When Ba3FeO5 (Fmmm) is calculated with r2SCAN+U, the cell volume per atom is 17.3 A^3/atom.

We ran r2SCAN+rVV10 on metaarsenous acid (No. 33) and found that its cell volume per atom is 12.3 A^3/atom.